B1 NbC(001) surface, 11.2-Å-thick slab by DFT (PBE) -> DOS within ~0.2 eV of E_F 0.375 states/eV per atom
CoF3 (space group R-3c, no. 167) by DFT (PBE) (remark: not the ground state) -> DOS within ~0.2 eV of E_F 1.063 states/eV per atom, spin polarization near the Fermi level -63.70 %, maximum site-projected spin moment 2.235 Bohr magnetons; vs measured: ordered moment 4.4 μB (rhombohedral VF3 type, for Co, neutron diffraction)
WAs2 (space group C2/m) by WC -> DOS within ~0.2 eV of E_F 0.402 states/eV per atom
Nb, slab model of the (110) surface, around 12 Å in thickness by DFT (PBE) -> DOS within ~0.2 eV of E_F 1.432 states/eV per atom
TaC, slab model of the (110) surface, thickness of about 8 Å, with substitution of the outermost Ta by Zr by r2SCAN meta-GGA -> DOS within ~0.2 eV of E_F 0.236 states/eV per atom
TiNbGeSi3(100) surface (space group C2, no. 5), 8.4-Å-thick slab by DFT (PBE) -> DOS within ~0.2 eV of E_F 0.563 states/eV per atom
SnPtSe4 (space group C2/m, no. 12) by PBE+D3(BJ) -> DOS within ~0.2 eV of E_F 0.130 states/eV per atom
hcp Hf(10-10) surface, 11.0-Å-thick slab by r2SCAN meta-GGA -> DOS within ~0.2 eV of E_F 1.241 states/eV per atom
TiGeSb(100) surface (space group P4/nmm, no. 129), 5.5-Å-thick slab by DFT (PBEsol) -> DOS within ~0.2 eV of E_F 0.911 states/eV per atom
CoSBr (space group Pmmn, no. 59), 2D form, 4-layer stack by DFT (PBE) -> DOS within ~0.2 eV of E_F 0.295 states/eV per atom
L10 PtFe(110) surface, 5.7-Å-thick slab by DFT (PBE) -> DOS within ~0.2 eV of E_F 0.982 states/eV per atom, spin polarization near the Fermi level -51.76 %, maximum site-projected spin moment 3.151 Bohr magnetons
B2 CoAl(110) surface, 10.0-Å-thick slab by DFT (PBEsol) -> DOS within ~0.2 eV of E_F 0.593 states/eV per atom
HfNb3N4 (space group Imm2), (100) surface, 6.0 Å film by r2SCAN meta-GGA -> DOS within ~0.2 eV of E_F 0.485 states/eV per atom
Ta3CN2 (space group Amm2), (010) surface, 13.7 Å film by WC -> DOS within ~0.2 eV of E_F 0.370 states/eV per atom
MoGeSi (space group I4mm, no. 107) by DFT (PBE) -> DOS within ~0.2 eV of E_F 0.138 states/eV per atom, G_VRH 149.4 GPa, Young's modulus E in the Hill approximation 351.7 GPa, elastic constant C11 337.7 GPa, elastic constant C12 112.9 GPa, elastic constant C13 86.13 GPa
NiAg2Al3(110) surface (space group P4/mmm, no. 123), 6.3-Å-thick slab by DFT (PBE) -> DOS within ~0.2 eV of E_F 0.355 states/eV per atom
TiSi(010) surface (space group Cmmm, no. 65), 6.2-Å-thick slab by revPBE -> DOS within ~0.2 eV of E_F 0.748 states/eV per atom
CaBeTiPb2 (space group P4/nmm) by DFT (PBE) -> DOS within ~0.2 eV of E_F 0.535 states/eV per atom, spin polarization near the Fermi level -15.33 %, maximum site-projected spin moment 0.857 Bohr magnetons
HfTiSi2 (space group P21/m), (010) surface, 3.7 Å film by optB88-vdW -> DOS within ~0.2 eV of E_F 0.719 states/eV per atom
froodite (Bi2Pd), (010) slab, 6.4-Å-thick slab by DFT (PBEsol) -> DOS within ~0.2 eV of E_F 0.558 states/eV per atom
PtNi3 (space group C2/m), (100) surface, 12.7 Å film by r2SCAN meta-GGA -> DOS within ~0.2 eV of E_F 0.993 states/eV per atom, spin polarization near the Fermi level -67.40 %, maximum site-projected spin moment 0.997 Bohr magnetons
HfZrSe2Te2 (space group P2/m, no. 10), 2D form, 2-layer stack by LDA+SOC -> DOS within ~0.2 eV of E_F 0.164 states/eV per atom
PdNiInSb, slab model of the (100) surface, approximately 7 Å thick, indexed in the ordered unit cell, with Au on the outermost In sites by optB86b-vdW -> DOS within ~0.2 eV of E_F 0.636 states/eV per atom
HfN(10-10) surface (space group P63/mmc, no. 194), 8.1-Å-thick slab by DFT (PBEsol) -> DOS within ~0.2 eV of E_F 0.343 states/eV per atom